r²SCAN+U run on tetragonal spinel CoV2O4 finished: modulus of rigidity (G) = 68 GPa, elastic modulus (E) = 181 GPa
r²SCAN+U+rVV10 run on NaMnVO4 (sodium manganese vanadium oxide) (Pnma) finished: modulus of rigidity (G) = 38 GPa, elastic modulus (E) = 101 GPa
r²SCAN+rVV10 run on AgZnInSe3 (silver zinc indium selenide) (Cm) finished: modulus of rigidity (G) = 17 GPa, elastic modulus (E) = 46 GPa
DFT (r2SCAN) run on Co3Cu5 (R-3m) finished: modulus of rigidity (G) = 73 GPa, elastic modulus (E) = 193 GPa